pristine aluminum (111) substrate, O atom (in OH; bonded to H, and to 2 Al of the surface) of the adsorbed product of the step H2O → OH* + H* (H2O dissociates at a bond to H), at a coverage of 0.91/nm² by PBEsol ΔSCF on r2SCAN+rVV10 geometries (remark: not checked against measurements; the product may have lower forms) → O 1s BE shift from O with 2 bonded H neighbors in H₂O vapor (WF of the adsorbate-free surface added) -3.75 eV
β-Si3N4(0001) with 6.0 NH2 and 6.0 NH per nm², O atom (in C3NiO3; bonded to C; one of 3 alike) of the adsorbed product of the step Ni(CO)4 → Ni(CO)3* + CO, coverage 0.67 per nm² by HSE06 ΔSCF on r2SCAN+rVV10 geometries (remark: not checked against measurements; the product may have lower forms; less sure, as electrons probably drifted into a level that the hole pulls down) → O 1s core-level shift (CLS) from the line of O bound to C in gas-phase Ni(CO)₄ -2.69 eV
Al2O3 on cation-terminated In0.5Ga0.5As(001), O atom (bonded to 1 Si at 1.70 Å, 1 Al at 1.88 Å and 1 In at 2.36 Å; bonded to the added Si; 0.4 Å into the amorphous Al2O3 from the interface) at a Ga dangling bond (backed by two As and one O) with Si in place of the Ga (charge 0; 0.2 Å into the In0.5Ga0.5As from the interface) in a stack by r2SCAN ΔSCF on HSE06 geometries (remark: atoms' shifts narrowly missed their lab check; one small model of the interface; the alloy is an ordered stand-in) → O 1s core-level shift relative to the same atom in the defect-free structure 0.57 eV
non-crystalline HfO₂ layer over a non-crystalline SiO₂ underlayer, O atom (bonded to 1 Si at 1.63 Å and 2 Hf at 2.15 to 2.17 Å; 4.7 Å from the defect's centre; 0.2 Å into the amorphous SiO2 from the interface) at an O vacancy with added 2 F (charge 0; 0.8 Å into the amorphous HfO2 from the interface) in a stack by HSE06 ΔSCF (remark: atoms' shifts narrowly missed their lab check; one small model of the interface; includes a wider rearrangement of the stack) → O 1s core-level shift relative to the same atom in the defect-free structure 0.85 eV